First-principles data

Task: estimate the DD-PBE0 on HSE06 geometries result for a nitrogen–silicon divacancy (V_{N}–V_{Si}) in β-trisilicon tetranitride [P6_3/m] (0 charge state, spin-1/2, at the N site with 3 Si neighbors at an average distance of 1.73 Å, near-Cs symmetry).
Answer: total nitrogen spin population 0.98 electrons and total silicon spin population 0.02 electrons

Task: estimate the ωB97M-V/SMD//B3LYP-D4 with no outer waters result for the aqueous conversion of [Zn(CHN4)(H2O)5]⁺ (octahedral, singlet, ligand bound by 1 ring N) to [Zn(CHN4)(H2O)4]⁺ (trigonal bipyramidal, singlet, ligand bound by 1 ring N) (balanced by liquid water; ligand, in any protonation state: tetrazolate) (remark: not checked against measurements).
Answer: standard Gibbs free energy change at 25 °C 3.4 kJ/mol

Q: What does rev-vdW-DF2 give for the surface reaction CF3C(O)2CHC(O)CF2O_ads → CF3C(O)2CHC(O)CFO_ads + F_ads on single-crystal Cu(111) (remark: the saddle is mainly another motion than the bond's breaking)?
A: The length of the breaking C-F bond in the transition state is 1.45 Å, the imaginary frequency of the transition state (magnitude, rigid slab) is 60 cm^-1, the Bader charge on the adsorbate in the transition state (net) is -2.29 e and the change in forward activation energy on including zero-point energy is -0.02 eV.

Q: What does rev-vdW-DF2//r²SCAN+rVV10 give for the reaction Li* + F* + SiI4(g) → Li vacancy + LiI(g) + SiFI3(g) at a top Li atom (originally bonded to 5 F) on LiF(100) facet (A = 1.18 nm² per surface cell) (remark: r2SCAN+rVV10 missed its lab check on which materials etch)?
A: The overall reaction energy per atom removed is 2.93 eV.

Task: estimate the RPBE//rev-vdW-DF2 result for RhCl(PF3)* → RhCl* + PF3* on Rh(111) precovered with 6.0 N atoms/nm² (lateral cell area: 1.01 nm²) (remark: this method puts whole depositions too far uphill; the layer rearranges into a lower form than its reference; the layer has a lower arrangement that the search missed).
Answer: ΔrE for separately adsorbed species 0.17 eV

Task: estimate the r²SCAN+rVV10//rev-vdW-DF2 result for the surface dissociation step C2H5* + * → CH3CH* + H* on Al/Co-terminated CoAl(110) (remark: not checked against measurements; the slab's lower magnetic state isn't used).
Answer: ΔrE for separately adsorbed species -0.55 eV

Q: What does r²SCAN ΔSCF on r²SCAN+rVV10 geometries give for a surface O atom (bonded to 2 Hf, and to Mo of the adsorbate; 1.7 Å below the adsorbate-free surface's top heavy atom) beside intact adsorbed MoOCl4 on a-HfO2 with OH coverage of 6.7 nm⁻² (at a coverage of 0.84/nm²) (remark: its lab check passed, but had no case like this; one small patch, and a learned potential made the glass; at best metastable, as a reacted form is lower; a bond of the surface opens)?
A: The EB(O 1s) (adsorbate-free surface E_vac = 0, calibrated to one experimental line) is 535.74 eV, the O 1s core-level shift with respect to the substrate line is 1.39 eV, the initial-state O 1s chemical shift referenced to the substrate signal is 1.82 eV and the final-state (screening) contribution to the O 1s binding energy shift from the substrate line is -0.43 eV.

Task: estimate the optB88-vdW//rev-vdW-DF2 result for Ir–O bond cleavage in adsorbed IrO on Ir(211), leaving Ir* and O* (remark: this method puts whole depositions too far uphill).
Answer: ΔrE for separately adsorbed species 0.08 eV

Q: What does transition-state theory with Eckart tunneling on ωB97M-V//ωB97X-D3(BJ) give for the gas-phase reaction SiCl(CH3)3 + cyclo[NHSiH2NHSiH2] → Si(CH3)3(NHSiH2NHSiH2Cl) (second reactant: a molecular model of a silazane ring of two Si; surface modeled: silicon nitride) (remark: not checked against measurements; a structure keeps a stray imaginary mode)?
A: The log10 per-collision reaction probability (HPL, 100 °C) is -18.8, the log10 per-collision reaction probability (HPL, 200 °C) is -16.1, the log10 per-collision reaction probability (HPL, 300 °C) is -14.4 and the log10 per-collision reaction probability (HPL, 400 °C) is -13.2.

Q: What does HSE06 give for substitutional As on the N site (As_{N}) in wurtzite aluminium nitride (charge +3, spin 1/2, about C1 symmetry, nucleus: Al with 3 N at 1.83 to 1.84 Å and 1 As at 2.53 Å, 2.53 Å from the atom with the most spin)?
A: The e²qQ/h of ²⁷Al is 22.8 MHz, the quadrupole asymmetry parameter is 0.14, the Voronoi atomic spin population ρ is 0.068 electrons, the atomic p spin population ρp (PAW sphere) is 0.015 electrons and the integrated d spin density inside the atomic PAW sphere is 0.010 electrons.

Task: estimate the r²SCAN-D4//PBE0-D3(BJ) result for the gas-phase reaction MoF6 → MoF5 + F.
Answer: bond-breaking enthalpy at 298 K 406.8 kJ/mol

Task: estimate the LDA result for NaCl-type AlN with Yb substituting 33.3% of the cations (zero pressure, one Al32Yb16N48 SQS) (remark: not checked against measurements).
Answer: unit-cell dimension a 4.316 Å